interstitial H near the interface of SiO2 on relaxed Si0.25Ge0.75(001), 1.8 Å into the Si0.25Ge0.75 from interface 2, bonded to 1 Ge + 1 Si at charge +1, bonded to 1 Si at charge -1 / TASK (remark: one site in one model; a metastable level in HSE06; the same calculation in HSE06 missed its lab check) / transition level above valence band of Si0.25Ge0.75 (+1/0) 0.01 eV